DFT results

CdZn2Sb2 (space group P-3m1) by r2SCAN => density 6.696 g/cm³, mean distance to the nearest neighbour 2.796 Å, lattice constant a 4.326 Å, lattice constant c 7.448 Å, mean distance from the Cd site to its 6 nearest neighbours 3.080 Å